Simulation summary

At the r2SCAN with HSE06 band edges level, an Au interstitial defect (Au_i) in ordered Hf0.5Zr0.5O2 (space group Cmmm, orthorhombic) (remark: a further charge may be stable; a lower state may be missing; the carriers may be the host's own) shows a highest stable charge state of 5 e and a q_min (lowest stable charge state) of -1 e.

At the HSE06 hybrid DFT level, a Si dangling bond (backed by three O) with added CH3 near the interface of SiO2 on the polar faces of 4H-SiC (4.6 Å into the amorphous SiO2 from interface 1, the Si face, (0001), of 4H-SiC against SiO2) (remark: one site in one model; the site was built around H, so may be tight; a lower structure may be missing; not checked against measurements) shows a CH3 binding energy (positive = bound) vs. the free radical, charge state 0 before and after of 3.91 eV, a binding energy (positive if bound) relative to a free CH3 radical (Fermi level at the VBM of 4H-SiC) of 1.85 eV, a binding energy (positive if bound) relative to a free CH3 radical (Fermi level at mid-gap of 4H-SiC) of 3.41 eV and a binding energy (positive if bound) relative to a free CH3 radical (Fermi level at the CBM of 4H-SiC) of 3.88 eV.

According to DFT (PBEsol), the band of the C-H stretch of CH3 bonded to N (the 6th highest in wavenumber of 6 such; one mode per cell) at the reacting site after the step Hf(NMe2)4 → Hf(NMe2)3* + NMe2* on bare AlN(10-10) (0.9 nm² cell) (remark: not checked against measurements; the product may have lower forms; rough, from few k-points) has an IR intensity per cell summed over both in-plane directions of 1100 km/mol.

At the r2SCAN molecular dynamics level, the hafnium recoil atom in hafnium oxide (HfO2) (monoclinic baddeleyite, a < b < c, β = 99°, 7-fold coordinated by O, 192-atom cell at 0 K, recoil about 3° off [001] and 31° from the nearest bond direction, path passing 1.1 Å from the O atom 1.8 Å ahead) shows a maximum kinetic energy of any atom other than the PKA at a recoil energy of 35.7 eV of 3.2 eV, a maximum kinetic energy of any atom other than the PKA at a recoil energy of 39.1 eV of 3.6 eV and a maximum kinetic energy of any atom other than the PKA at a recoil energy of 42.8 eV of 4.9 eV.

According to ωB97X-D3(BJ), gaseous CoCp(CO)(SMe2)⁺ (doublet, cation of: carbonyl(cyclopentadienyl)(dimethyl sulfide)cobalt) has a spin population (Hirshfeld) of coordinated CO of 0.00 and a Hirshfeld spin population on the dimethyl sulfide ligand of 0.01.

At the rev-vdW-DF2 level, Ru(CO)5 adsorbed on the Al-terminated RuAl(100) surface pre-covered by 16.1 H nm⁻² (surface cell area 1.61 nm²) (remark: this method missed its lab check on clean surfaces) shows an energy of adsorption (negative = exothermic) of -2.64 eV and a coverage-induced change in adsorption energy from the clean surface (positive if weaker) of -0.46 eV.

At the r2SCAN+rVV10 level, the reaction Ge-O + CH3OH → Ge-OCH3 + H-O of one molecule with one Ge-O bond in GeO2 in non-crystalline form (Ge–O site (1.77 Å, chosen for a low product energy), transition state: attacked Ge bonded to 4 O, leaving O to 2 Ge, angle 111° relative to the bond) (remark: a learned potential made the glass; other bonds change too; the attacked bond doesn't fully break) shows a partial-Hessian imaginary frequency (remaining host atoms fixed) of 1136 cm-1, a Ge···O separation of the attacked centre and the leaving atom of 1.89 Å, an interatomic distance from the attacked Ge center to the O of the reacting molecule of 1.88 Å, an internuclear distance r from the transferred H to the O of the attacking molecule of 1.23 Å and a leaving O–transferred H separation of 1.23 Å.

At the PBEsol ΔSCF on r2SCAN+rVV10 geometries level, a surface F atom (bonded to 3 Y; 0.3 Å above the adsorbate-free surface's top heavy atom) beside reacted SiMe3Cl (split into C3H9Si (on O) and Cl (on Y)) on fluorinated bixbyite-type Y2O3(111) with 3.1 F atoms/nm² in bridge sites (areal coverage of 0.52 per square nanometer) (remark: its lab check passed, but had no case like this; other products may be lower) shows a binding energy Eb of the fluorine 1s level with respect to the vacuum level of the surface without adsorbates (calibrated to one measured line) of 688.37 eV.

According to RPBE, a single adatom of W at a step of type A (square microfacet) on Ag(111) (remark: the same calculation in r2SCAN+rVV10 missed its lab check on barriers; the adatom is metastable, as it's lower once it enters or rearranges the surface) has an Ed on the upper terrace (hop mechanism) of 0.041 eV, a migration barrier along the step bottom, by hopping of 0.377 eV, a step-edge crossing barrier for a downward hop, referenced to the adatom at the upper edge of 0.445 eV, an ES barrier for descent by hopping, E_saddle(step) − E_saddle(terrace) of 0.389 eV, a step-descent barrier by exchange, from the upper step edge of 0.022 eV and an excess energy of the exchange-descent transition state over the terrace-diffusion transition state of -0.034 eV.

According to r2SCAN+rVV10 on r2SCAN geometries, the recoil ejection of F from the surface of clean W(110) surface after addition of 28.3 F/nm² (F recoil perpendicular to and away from the surface, outermost site, 1 F–W surface bond, cell area 0.85 nm², 0 K) (remark: the same calculation in r2SCAN missed its lab check on differences between elements' cohesive energies) has a ΔE for removal of neutral F to infinity (all atoms frozen) of 6.48 eV.

According to HSE06 on r2SCAN+rVV10 geometries, planar-constrained hexagonal h-Al0.75Sc0.25N doped with Zr on 6.25% of cation sites and charge-balanced by 2.08% cation vacancies (wz (0001) in-plane lattice, ε∥ = -1%, 1 SQS, Al32Sc12Zr3N48) (remark: not checked against measurements) has an energy of the highest occupied state measured from the wurtzite film's, with the anions as the common reference of 0.63 eV and a CBM relative to the wurtzite film's CBM (anion-aligned) of -0.28 eV.

At the r2SCAN meta-GGA level, an O atom (bonded to 1 In and 3 Zn; to 2 In and 2 Zn without the defect; 3.66 Å from the defect) at an O vacancy holding one H (charge -1; as H on metal; the missing O was bonded to 3 In; nearest metals In at 1.7 Å, In at 2.3 Å, In at 2.5 Å, In at 3.0 Å and In at 3.0 Å) in amorphous In-Zn oxide (In:Zn = 2:1) (remark: not checked against measurements; a learned potential made the glass; the structure isn't a minimum in HSE06; it may ionize in a larger cell; metals trap two of the electrons, and in HSE06 such forms are almost never as stable as charge +1; without the cell's charged background, about 0.2 eV higher per unit of positive charge; with the core hole its sign may differ) shows an O 1s binding energy shift in the initial-state approximation, relative to the O mean in the pristine film of -0.41 eV and an initial-state O 1s core-level binding energy shift relative to the same atom in the defect-free structure of -0.28 eV.

At the r2SCAN+rVV10 level, one adsorbed V atom at a close-packed step edge of V(110) (remark: this method missed its lab check on metal adatoms; functionals disagree on its spin) shows an adsorption energy at the step foot, relative to the free atom (negative = bound) of -4.740 eV.

According to ωB97X-D3(BJ), the reactant adduct of the vapor-phase abstraction step In(CH3)3 + NH2 → In(CH2)(CH3)2 + NH3 (2S+1 = 2) has a carbon–hydrogen distance for the bond that the reaction cleaves of 1.09 Å, a Mayer bond index of the C-H bond that the reaction cleaves of 0.96, a N–H separation for the bond created by the reaction of 3.03 Å and a MBO(N–H) for the bond formed during the reaction of 0.00.

According to LAK on r2SCAN geometries, magnesium-doped BAs (F-43m) with a dopant concentration of 5.7×10²⁰ atoms/cm³ (1.56% of the boron replaced) (neutral dopants in a periodic supercell, undoped r2SCAN lattice parameters, without SOC) (remark: not checked against measurements; the mass is rough, as the band is strongly mixed) has a band velocity at the Fermi surface normalized to the undoped band's (corrected for the dopant array's band folding) of 0.77.

According to RPBE, Si diffusion along the coincidence interface of Al(111) with Ti-terminated TiN(111) (matched at 13:12 surface cells, rotated by 16.1°, TiN strained by -1.7% and -1.7%) (remark: the same calculation in r2SCAN missed its lab check; an idealized interface) has an excess energy of Si on a substitutional site over the most favorable Si configuration there of 0.00 eV, a relative stability of the Si_Al–V_Al pair (energy above the most stable Si state there) of 0.51 eV and an interstitial or interstitialcy Si defect energy, with the most stable Si state there as zero of 1.16 eV.

At the RPBE level, N4Si3 (space group P31c, trigonal) (α-Si3N4-type, shear system (0001)[11-20], remaining stresses relaxed to zero) (remark: the indices depend on the axes' setting, which may be turned 180° about c from the usual one) shows a Cauchy shear stress τ under 36.8% shear deformation of 39.3 GPa and a Cauchy shear stress τ under 38.5% shear deformation of 36.6 GPa.

According to LDA on r2SCAN+rVV10 geometries, (001)-oriented polar orthorhombic HfO2 (space group Pca2_1) between short-circuited (111)-oriented gold electrodes (MFM stack with abrupt interfaces, single-domain FE of 8 cation layers, FCC gold strained to the FE lattice, P counted from nonpolar cubic fluorite) (remark: not checked against measurements; an electrode reconstructed) has an out-of-plane electric field E_film (negative if opposed to the polarization P) of 0.6 MV/cm.

According to r2SCAN-D4//ωB97X-D3(BJ), the reactant complex of the gas-phase protolysis SiF(CH3)2(N(CH3)2) + HF → SiF2(CH3)(N(CH3)2) + CH4 (singlet) (remark: not checked against measurements) has an enthalpy relative to the separated reactants at 298 K of -49.6 kJ mol⁻¹.

According to r2SCAN+rVV10, the band of the skeletal bend at N bonded to two C and two Ru (mixed with the rock of CH3 bonded to N; the higher in wavenumber of 2 such; one mode per cell) at the reacting site before the step SiMe3* → SiMe2* + Me* (earlier: SiMe3(NMe2) dissociates at its bond to NMe2) on bare (0001)-oriented Ru (cell area 1.0 nm²) has a weight of the assigned motion in the band of 52 %.

At the rev-vdW-DF2 level, the band of the O-H stretch of hydrogen-bonded OH bonded to Si (the higher in wavenumber of 2 such; one mode per cell) at the reacting site after the step Ge-O-H* + HfCl4 → Ge-O-HfCl3* + HCl (earlier: GeCl4 binds at O-H and loses Cl as HCl, then H2O replaces the grafted group's Cl with OH, releasing HCl (three times)) on α-cristobalite SiO2(101) surface with 4.9 single silanol groups per nm² (cell area 1.6 nm²) (remark: not checked against measurements; the product may have lower forms) shows an infrared intensity I⊥ (per cell, field perpendicular to the surface plane) of 380 km/mol.

At the optB88-vdW//rev-vdW-DF2 level, the reaction CH2C(C)CH* → CH2CC* + CH* on Al/Cu-terminated θ-CuAl2(101) (remark: the same calculation in rev-vdW-DF2 missed its lab check) shows a forward barrier Ea,fwd, referenced to the adsorbed reactant of 1.49 eV.

At the RPBE//rev-vdW-DF2 level, Ti(N(CH3)2)2Cp adsorbed on Si/Ti-terminated C54-TiSi2(131) (axes a < b < c) (remark: the same calculation in rev-vdW-DF2 missed its lab check) shows an E_f (vs. Ti(s), CH4(g), NH3(g), H2(g)) of 8.44 eV.

At the r2SCAN+rVV10 level, wurtzite AlN with Mg and Hf substituting for 25% and 25% of all cations, respectively, and confined to every second (0001) plane (Al24Mg12Hf12N48 supercell, cell shape and volume relaxed to zero stress) (remark: the same calculation in HSE06 missed its lab check) shows a calculated band-gap energy (counting any defect levels) of 1.62 eV.